1. barium platinum antimonide (BaPtSb2) (space group Cmcm): r2SCAN+rVV10 hyperbolic window width ΔE 0.09 eV, chroma √(a*² + b*²) 2, L* colour parameter 73, colour coordinate a* 0.00, b* (yellowness/blueness) 2, lowest plasma energy ħω_p over all polarisations 2.29 eV
2. intermetallic NaAuSn (space group Pnma): r2SCAN hyperbolic window width ΔE 0.00 eV, chroma √(a*² + b*²) 4, L* colour parameter 82, colour coordinate a* -2, b* (yellowness/blueness) 3, lowest plasma energy ħω_p over all polarisations 3.23 eV
3. intermetallic Na2CaHg (space group P4mm): r2SCAN+rVV10 hyperbolic window width ΔE 0.00 eV, chroma √(a*² + b*²) 7, L* colour parameter 91, colour coordinate a* -1, b* (yellowness/blueness) 7, lowest plasma energy ħω_p over all polarisations 4.37 eV
4. orthorhombic PdSe2: r2SCAN+rVV10 hyperbolic window width ΔE 0.00 eV, chroma √(a*² + b*²) 4, L* colour parameter 71, colour coordinate a* 3, b* (yellowness/blueness) 2, fraction of incident solar radiation absorbed by a flat surface 57 %